Calculated properties

DFT-HSE06 run on Li2Ni3(P2O7)2 [P21/c] finished: calculated smallest direct gap = 5.59 eV
DFT-HSE06 run on RbSrNpCl6 [P-31c] finished: calculated smallest direct gap = 3.88 eV
DFT-HSE06 run on Rb2Na3ReO6 [C2/m] finished: calculated smallest direct gap = 3.57 eV, bandgap calculated with spin–orbit coupling (SOC) = 3.51 eV, calculated smallest same-k valence-to-conduction gap with SOC = 3.51 eV
DFT-HSE06 run on CsHgAlF6 [Imma] finished: calculated smallest direct gap = 4.58 eV, bandgap calculated with spin–orbit coupling (SOC) = 4.47 eV, calculated smallest same-k valence-to-conduction gap with SOC = 4.47 eV
DFT-HSE06 run on RbTl2F8 [C2/m] finished: calculated smallest direct gap = 3.10 eV, bandgap calculated with spin–orbit coupling (SOC) = 3.00 eV
DFT-HSE06 run on Nd4N2S3 [C2/m] (remark: 4f levels left out) finished: calculated smallest direct gap = 2.10 eV
r2SCAN+U run on FeTe3O7Br [P21/c] finished: calculated smallest direct gap = 2.11 eV, bandgap calculated with spin–orbit coupling (SOC) = 2.05 eV
DFT-HSE06 run on CoCrO4 [Cmcm] finished: calculated smallest direct gap = 2.61 eV
DFT-HSE06 run on Na3RhH6 [Pnma] finished: calculated smallest direct gap = 4.59 eV, bandgap calculated with spin–orbit coupling (SOC) = 4.30 eV, calculated smallest same-k valence-to-conduction gap with SOC = 4.50 eV
DFT-HSE06 run on TlCd2F5 [Cmcm] finished: calculated smallest direct gap = 4.86 eV, bandgap calculated with spin–orbit coupling (SOC) = 4.26 eV, calculated smallest same-k valence-to-conduction gap with SOC = 4.79 eV
DFT-HSE06 run on RhTe6I3 [R-3c] finished: calculated smallest direct gap = 1.43 eV, bandgap calculated with spin–orbit coupling (SOC) = 1.28 eV, calculated smallest same-k valence-to-conduction gap with SOC = 1.31 eV
DFT-r2SCAN run on La(SH)2Br [P21/m] finished: calculated smallest direct gap = 2.98 eV
DFT-HSE06 run on PrSc3S6 [P21/m] (remark: 4f levels left out) finished: calculated smallest direct gap = 1.43 eV
DFT-HSE06 run on BaDy2Se4 [Pnma] (remark: 4f levels left out) finished: calculated smallest direct gap = 2.09 eV
DFT-HSE06 run on Ac2FeNpO8 [P-1] finished: calculated smallest direct gap = 2.29 eV, bandgap calculated with spin–orbit coupling (SOC) = 2.13 eV
r2SCAN+U run on Ba4FeTi2O10 [Cmce] finished: calculated smallest direct gap = 2.50 eV
DFT-HSE06 run on La3SmN4 [P2/c] (remark: 4f levels left out) finished: calculated smallest direct gap = 0.86 eV
r2SCAN+rVV10 run on C8H2Cl2N2O2 [Pnma] finished: calculated smallest direct gap = 2.12 eV
DFT-HSE06 run on SrAlSi5O2N7 [P1] finished: calculated smallest direct gap = 5.21 eV, bandgap calculated with spin–orbit coupling (SOC) = 4.75 eV
DFT-HSE06 run on C6H4Cl2 [P21/c] finished: calculated smallest direct gap = 5.04 eV, bandgap calculated with spin–orbit coupling (SOC) = 4.90 eV
DFT-HSE06 run on Cs6K3GaSb4 [P63/mmc] finished: calculated smallest direct gap = 1.40 eV, bandgap calculated with spin–orbit coupling (SOC) = 1.34 eV, calculated smallest same-k valence-to-conduction gap with SOC = 1.34 eV
DFT-HSE06 run on Cu(HSeO3)2·2H2O [P21/c] finished: calculated smallest direct gap = 4.07 eV
GW (G0W0 from r2SCAN) run on La2OSeF2 [R-3m] finished: calculated smallest direct gap = 5.52 eV, renormalisation factor Z at the valence-band maximum = 0.79, Z(CBM) = 0.81, bandgap calculated with spin–orbit coupling (SOC) = 4.36 eV, calculated smallest same-k valence-to-conduction gap with SOC = 5.40 eV
DFT-HSE06 run on KGdGeS4 [P21] finished: calculated smallest direct gap = 3.52 eV